When Ag3TiTe4 (P-43m) is calculated with r2SCAN+rVV10, with independent particles, the extinction coefficient k of the film at 365 nm is 1.37 and the film refractive index at 365 nm is 2.47.
When CdBeS2 (Pna21) is calculated with r2SCANh, the electronic contribution to the dielectric constant is 5.14, the min ω_opt(Γ) is 61 1/cm and the frequency of the highest optical mode at the Γ point (LO–TO splitting included) is 596 1/cm.
When Pb2Ti3O8 (Cm) is calculated with DFT (r2SCAN), the theoretical density is 7.18 g/cm^3, the energy above the convex hull of competing phases is 49 meV per atom and the cohesive energy Ec is 5.94 eV atom⁻¹.
When Mg2NiIr5B2 (P4/mbm) is calculated with DFT (r2SCAN) (remark: the magnetic order is undecided), the net spin moment is 0.00 μB/atom.
Experiment gives Sc2Si2O7 (C2/m) a refractive index of 1.754 (at 589 nm, least principal value). When scandium disilicate (P21/c) is calculated with r2SCAN, of the electrons alone, at long wavelengths, the birefringence Δn is 0.061 and the refractive index (RI) is 1.835.
When SrPd (Pm-3m) is calculated with r2SCAN+rVV10, the atomic volume is 24.9 Å³/atom.
When GdPb3 (Pm-3m) is calculated with DFT (r2SCAN), the largest local moment is 7.18 Bohr magnetons, the μ_0M_s is 0.00 T and the energy of the lowest non-ferromagnetic order relative to the ferromagnetic state is -19 meV per magnetic atom.
When Sr2Zn2As3 (C2/m) is calculated with ensemble Monte Carlo (on r2SCAN's valleys corrected by HSE06) (remark: with couplings borrowed from higher states), the electron drift velocity under an applied field of 20 kV/cm is 0.588 10⁷ cm/s.
We ran HSE06, of the electrons alone, at long wavelengths on Ca3MoO6 (P21/c) and found that its birefringence Δn is 0.039 and its refractive index (RI) is 2.016.
When ScAl3C3 (P63/mmc) is calculated with hybrid DFT (HSE06) (remark: without LO-TO splitting), the top zone-centre optical mode is 841 1/cm.
We ran hybrid DFT (HSE06) on AgZnInTe3 (Cm) and found that its computed band gap is 1.01 eV.
We ran DFT (r2SCAN) on perovskite dysprosium orthogallate and found that its theoretical density is 8.48 g/cm^3 and its energy above the convex hull of competing phases is 25 meV per atom.
When PmCuOSe (P4/nmm) is calculated with DFT (r2SCAN), the modulus of rigidity is 36 GPa and the Young modulus is 95 GPa.
When Pb2TeO5 (C2/c) is calculated with hybrid DFT (HSE06), the computed band gap is 3.46 eV.
Experiment gives La2Mo3O12 (C2/c) a density of 4.77 g/cm³ (289 K). When lanthanum(III) molybdate (C2/c) is calculated with DFT (r2SCAN), the theoretical density is 4.87 g/cm^3, the energy above the convex hull of competing phases is -7 meV per atom and the cohesive energy Ec is 6.20 eV atom⁻¹.
We ran G0W0 with spin-orbit coupling on Ca2Si2AsP3 (C2) and found that its computed band gap is 2.27 eV.